| Crystal | Symmetry | Method | Energy relative to the I4/mcm phase [meV atom⁻¹] |
|---|---|---|---|
| lanthanum aluminum oxide | Imma | PBE | -0.54 |